First-principles data

r²SCAN+rVV10 predicts that FeNbSe2 [P21/c] has a G-modulus of 20.6 GPa, an E of 53.0 GPa, a Poisson's ratio of 0.29, a volumetric mass density of 6.28 g cm⁻³, a bulk modulus of 34.2 GPa and an elastic anisotropy index Aᵁ of 14.

In the lab, Hg3Te2IBr (monoclinic) shows a density of 7.585 g/cm³ (calculated from lattice parameters, X-ray density). r²SCAN+rVV10 predicts that Hg3Te2IBr [C2/m] has a G-modulus of 8.6 GPa, an E of 23.0 GPa, a Poisson's ratio of 0.33, a volumetric mass density of 7.61 g cm⁻³, a bulk modulus of 22.6 GPa and an elastic anisotropy index Aᵁ of 0.54.